First-principles data

| crystal | symmetry | system | method | remark | result |
|---|---|---|---|---|---|
| Sn2PtS6 | P-3m1, No. 164 | - | PW91 | - | calculated lowest direct band-gap energy E_dir 1.477 eV |
| 1T-TaSe2 | P-3m1, No. 164 | -1.5% equibiaxial strain in (0001) | r2SCAN+rVV10 | - | minimum optical phonon frequency ω_min at the Γ point (imaginary modes negative) 151.1 cm-1 |
| HfSe2 | Pa-3, No. 205 | under an applied pressure of 2 GPa | LDA | - | mean atomic volume 22.1 A^3/atom |
| Mn2Ni | I4/mmm, No. 139 | - | LDA | not the ground state | DOS within ~0.2 eV of E_F 1.720 states/eV per atom; avg. Fermi velocity v_F 2.253 10⁵ m/s; spin polarization P close to the Fermi level -0.38 %; highest spin moment of any atom 0.048 μB |
| MnFe5 | P2/m | +1% biaxial strain in the (010) plane, other dimensions held | PBEsol | - | average nearest-neighbor distance ⟨d_NN⟩ 2.418 angstrom; minimum first-shell distance around Mn 2.418 angstrom; distance from Mn to its farthest first-shell neighbor 2.428 angstrom |
| Hf7ZrN8 | P-6m2 | +2% biaxial strain in the (10-10) plane | MACE-MPA-0 (machine-learned potential) | - | elastic strain energy 15.07 meV atom⁻¹; average in-plane normal stress (+ tensile, − compressive) 9.865 GPa |
| ScAl2N3 | P6_3mc, No. 186 | - | PBEsol | - | minimum optical phonon frequency ω_min at the Γ point (imaginary modes negative) 76.29 cm-1; average high-frequency dielectric constant 5.550; zero-frequency electronic refractive index (directional average) 2.356; birefringence Δn (n_e − n_o) -0.003 |
| Pb2NbSnO6 | P4/mmm | - | r2SCAN | - | DOS within ~0.2 eV of E_F 0.312 states/eV per atom |
| Mg2Zn3O5 | Imm2, No. 44 | -2.25% equibiaxial strain in (001) | r2SCAN+D3(BJ) | doubtful | hole effective mass m_h* harmonically averaged over directions 0.909 m_e |
| KGaF4 | I-4m2, No. 119 | - | PBE | - | hole effective mass m_h* harmonically averaged over directions 4.296 m_e; VRH shear modulus G 7.45 GPa; polycrystalline Young's modulus (Hill) 19.65 GPa; single-crystal elastic constant C11 36.10 GPa; single-crystal elastic constant C12 18.88 GPa |
| Y2GeSiO7 | Cm, No. 8 | -1.5% [001] uniaxial strain | PBE | - | distance from Si to its farthest first-shell neighbor 1.655 angstrom; mean lateral strain ε_lat 0.513 % |
| WMoO6 | Pmm2 | +0.5% biaxial strain in the (010) plane | PBE | - | mean atomic volume 14.5 A^3/atom |
| CaSO4 | F-43m, No. 216 | +2% [111] uniaxial strain | RPBE | - | elastic strain energy 0.923 meV atom⁻¹; axial stress under uniaxial loading (tensile positive) 0.549 GPa |
| NiCuSn3 | P3m1 | - | PET-OMat-S (machine-learned potential) | - | minimum optical phonon frequency ω_min at the Γ point (imaginary modes negative) 57.10 cm-1 |
| Ca2Ni6P5 | I4/mmm, No. 139 | under an applied pressure of 4 GPa | PBEsol | - | volume change -2.568 % |
| TiS | P6_3/mmc, No. 194 | +3% [11-20] uniaxial strain | SevenNet-0 (machine-learned potential) | - | minimum optical phonon frequency ω_min at the Γ point (imaginary modes negative) 169.1 cm-1 |